Calculated properties

formula, symmetry, case, method, remark, result
VNb3C2N2, P3m1, -, HSE06, -, K_0 317 GPa
InHf₂Si₂, Immm, -, r2SCAN, -, E_f -0.42 eV/atom
Al₇P₂AsSb₄, R3m, -, MS-PBEl, -, calculated band gap 0.84 eV
BiBr₂I, P6₃/mmc, -, r2SCAN+rVV10, doubtful: it includes the strain energy of another functional's geometry, E_f -0.38 eV/atom
L12 PtNi3, Pm-3m, spins alternating (111) planes, OFR2, -, N(E) within ~0.4 eV of E_F 1.895 states/eV per atom; largest single-site spin moment (m_max) 0.337 μ_B; total energy relative to the FM-initialised calculation 41.65 meV per Ni atom
Sn2SSeTe2, P1, -, PBEsol, -, calculated band gap 0.44 eV
Ni₅Mn₃, Cmmm, -, MEAM (force field), doubtful: it relaxed to a cell whose proportions differ from the given one's by over 8%, atomic volume 11.5 Å^3/atom
Pd4CuIn, F-43m, -, r2SCAN, without LO-TO splitting, ω_max(Γ) 338 1/cm
Ru₈Nb, I4/mmm, -, PET-OMat-S (machine-learned potential), -, E_f 0.05 eV/atom
CoNi5Cu4, P4/mmm, -2.4% uniaxial strain along [100], PBEsol, -, magnetic moment 0.29 μB/atom
InB₆As₃Sb₄, R3m, -, r2SCAN, -, atomic volume 18.5 Å^3/atom
NbTi₃Se₈, P6̄m2, -, r2SCAN+D3(BJ), -, N(E) within ~0.4 eV of E_F 0.576 states/eV per atom
Sc6Sn2S, P-3m1, -, WC, doubtful: it includes the strain energy of another functional's geometry, E_f -0.82 eV/atom
TeSe2, Pa-3, -, HSE06+D3(BJ), -, atomic volume 25.3 Å^3/atom
Ta3CoBi, P21/m, -, PET-OMat-S (machine-learned potential), -, E_f 0.17 eV/atom
pyrite-type MgSe₂, -, -, PBEsol, -, direction-averaged hole mass m_h (harmonic mean) 0.705 mₑ